DFT results

dissociation of C2H5⁻ into CH3CH⁻ and H in the gas phase, parent molecule: ethyl radical by ωB97M-V//ωB97X-D3(BJ) (remark: not checked against measurements; more diffuse functions might bind the anion more; the ion is at best metastable) => energy change on dissociation at 0 K 3.98 eV
gas-phase reaction CH3NH2 → CH2NH + H2 by transition-state theory on ωB97M-V//PBE0-D3(BJ) with Lindemann falloff (remark: this method missed its lab check on main-group rates) => log10(k/s⁻¹) at 300 °C and 100 Pa N2 -26.4
second transition state of H3PO4-aided water attack on the SiGe model cluster Si(GeH3)(OH)2-GeH3 in aqueous solution (Si–Ge cleavage pathway), 3 further explicit waters, etchant at 1 mol/L, associative path; at this point: Si-Ge breaks and H transfer by B3LYP-D4/C-PCM => d(Si–Ge) for the bond to the leaving group 3.010 Å, imaginary frequency (absolute value) 95 cm-1
Zr-substituted wurtzite AlN (cation-site fraction 6.25%) with compensating cation vacancies (cation-site fraction 2.08%), (0001)-oriented film at 0% biaxial strain, single Al44Zr3N48 special quasirandom structure by DFT-LDA (remark: not checked against measurements) => ε⊥^S (static, E ⊥ c) 8.69, c-axis static dielectric constant, strain-clamped 12.25
acetic acid (CH3COOH) on pristine AlN(10-10), adsorbed as the whole molecule, 1.08 per square nanometre by HSE06-D3//r²SCAN+rVV10 (remark: not checked against measurements; at best metastable, as a reacted form is lower in r2SCAN+rVV10) => adsorption energy, defined as E(adsorbate/surface) − E(surface) − E(free adsorbate) -2.40 eV
Br-precovered Mo(110) (3.6 Br per nm²) with adsorbed H2, cell cross-section 1.12 nm^2 by rev-vdW-DF2 (remark: this method missed its lab check on clean surfaces) => energy of adsorption (negative = exothermic) -0.37 eV
4H-SiC, P-vacancy pair (P_C–V_C), lowest-energy structure taken separately for each charge by r2SCAN meta-GGA (remark: not checked against measurements) => lowest principal value of the defect elastic dipole, q = -1, Fermi energy at the valence-band maximum (expansion positive) -4.1 eV, elastic dipole P_mid (intermediate eigenvalue, positive for outward expansion of the crystal), charge -1, EF = VBM 19.9 eV, largest eigenvalue of the defect force-dipole tensor at charge -1, with the Fermi level at the valence band edge (positive when the defect expands the lattice) 30.2 eV
wurtzite GaN with 8.33% La on the cation sublattice, (0001) film, biaxial strain ε = -1%, one Ga44La4N48 quasirandom cell, lowest-lying unconstrained +P to −P path found, 48 f.u. by DFT (PBEsol) (remark: not checked against measurements) => polarization switching barrier 82.7 meV per formula unit
wurtzite GaN with 16.7% Y on the cation sublattice, σ = 0, monodomain, single SQS configuration, Ga40Y8N48 by HSE06 hybrid DFT (remark: not checked against measurements) => stress-form piezoelectric constant (e33) 1.34 C/m², stress-form piezoelectric constant (e31) -0.56 C/m², stress-form piezoelectric constant (e15) -0.33 C/m², substrate-clamped piezoelectric coefficient (e31,f) -1.09 C/m²
Si (Fd-3m), slip by 1/2[1-10] on (111), cut through the narrowly spaced double layer, i.e. the glide set by r2SCAN meta-GGA => length of the slip vector, b 3.850 Å
hexafluorobutadiene adsorbed on β-Si3N4(0001) with 6.0 F and 6.0 NH per nm², adsorbed as the whole molecule, 0.67 per square nanometre by r²SCAN+rVV10 (remark: not checked against measurements) => adsorption energy, defined as E(adsorbate/surface) − E(surface) − E(free adsorbate) -0.52 eV
CH3N(CH)CHCH(O)N(CH3)CH3(ads) → CH3N(C)CHCH(O)N(CH3)CH3(ads) + H(ads) on the Co(0001) surface by harmonic transition-state theory on r²SCAN+rVV10//rev-vdW-DF2 (remark: the same calculation in rev-vdW-DF2 missed its lab check on barriers) => decadic logarithm of the forward rate coefficient in s⁻¹ at 200 °C 7.7, decadic logarithm of the forward rate coefficient in s⁻¹ at 300 °C 8.7, decadic logarithm of the forward rate coefficient in s⁻¹ at 400 °C 9.4, log10 of the reverse rate constant in s⁻¹ at 300 °C, per site at unit coverages 7.5